AlN(0001), with three F for every four top Al atoms, recoil ejection of F from the surface, kick along the outward normal to the F atom, which has 1 F-Al bond to the surface and is outermost, 1.00 nm² cell at 0 K | r2SCAN molecular dynamics (remark: not checked against measurements) | outward kinetic energy left to the F once it has escaped (estimated after a recoil of 10.13 eV): 2.60 eV
TiN(111), with a full layer of F in the places of the next N, recoil ejection of F from the surface, kick along the outward normal to the F atom, which has 3 F-Ti bonds to the surface and lies 0.02 Å below the highest atom, 0.93 nm² cell at 0 K | r2SCAN molecular dynamics (remark: not checked against measurements) | outward kinetic energy left to the F once it has escaped (estimated after a recoil of 7.286 eV): 0.38 eV | outward kinetic energy left to the F once it has escaped (estimated after a recoil of 9.295 eV): 2.44 eV